[r2SCAN meta-GGA] Cs₂PdBr₆ (P-3m1, #164): field gradient Vzz at Br = 58.22 10²¹ V/m², asymmetry η of the gradient at Br = 0.08, quadrupole resonance frequency of ⁷⁹Br = 217.5 MHz, quadrupole coupling of ⁷⁹Br = 434.6 MHz